Calculated properties

Within PBEsol, a (110)-oriented NiPtCo₄ surface [Pmm2] (film thickness 6.2 Å) is found to have a mean distance to the closest neighbouring atom of 2.430 angstrom, a slab thickness d between the centres of the outermost atoms of 4.287 angstrom and a minimum interatomic distance of 2.385 angstrom.

A freestanding sheet of ordered Sb₂Se₀.₅Te₂.₅ was studied in HSE06@PBE, where its electron affinity χ equals 4.08 eV.

Nb5B2As [Fmmm] was studied in mTASK, where its average DOS within approximately ±0.4 eV of the Fermi level equals 0.249 states/eV per atom.

Ni incorporated on the Zn sublattice (next to 1 Pd and 2 Zn) in Zn₄Pd₂Ba₃ [C2/m] (1 out of 12) was studied in BLYP (remark: doubtful: it includes the strain energy of another functional's geometry), where its substitutional energy equals 0.60 eV.

Within HSE06, a (010)-oriented TiScLa₂O₆ surface [P2₁/c] (film thickness 11.3 Å) is found to have a maximum local spin moment of 0.714 μB.

a (100)-oriented NiSr₂H₅ surface [I4mm] (film thickness 10.3 Å) was studied in r2SCAN, where its average DOS within approximately ±0.2 eV of the Fermi level equals 0.357 states/eV per atom.

Within PBEsol, Nb5Mn4Ru [P4/mmm] is found to have an average DOS within approximately ±0.2 eV of the Fermi level of 0.521 states/eV per atom, an isotropic shear modulus μ (Hill approximation) of 90.19 GPa, a Young's modulus E in the Hill approximation of 240.9 GPa, an elastic stiffness c11 of 430.4 GPa, an elastic stiffness c12 of 144.6 GPa and an elastic stiffness c13 of 155.5 GPa.

Within PBEsol, P incorporated on the C sublattice in AlTa₃C₂ MAX phase (1 out of 16) is found to have an average DOS within approximately ±0.4 eV of the Fermi level of 0.240 states/eV per atom.